At the HSE12 level, V2Mn4GeSi in P4/mmm shows a calculated band gap Eg of 0.00 eV. At the BEEF-vdW level, Sc2IrNi2Pt in P-1 (remark: doubtful: it includes the strain energy of another functional's geometry) shows an energy difference ΔE with respect to the C2/m ordered configuration of 0.023 meV/atom. According to PET-MAD-S 1.6 (machine-learned potential), LuNiGa5 in P4/mmm has an average volume per atom of 16.5 Å³ per atom. At the WC level, lithium thioantimonate in I4/mmm shows an average DOS within approximately ±0.2 eV of the Fermi level of 0.629 states/eV per atom. At the optB88-vdW level, thortveitite-type scandium disilicate (at 10 GPa) shows a calculated band gap Eg of 4.55 eV. According to HSE06 hybrid DFT, orthorhombic germanium monosulfide in Pnma has a calculated band gap Eg of 1.73 eV. Measurements on it find a band gap of 1.8 eV (300 K). According to r²SCAN-L, Hf6RhPb2 in P-62m (-1% uniaxial strain along [0001]) has an average DOS within approximately ±0.2 eV of the Fermi level of 0.737 states/eV per atom. According to EAM (force field), NiAg3Cu4 in P2/m has a modulus of rigidity (Hill average) of 25.32 GPa, an isotropic Young's modulus in the Voigt–Reuss–Hill (VRH) scheme of 70.82 GPa, an isotropic Poisson ratio (VRH) of 0.398, an isotropic aggregate VP of 4.008 km s⁻¹, a polycrystalline shear wave velocity of 1.647 km s⁻¹ and a Debye temperature (elastic) of 229.4 K.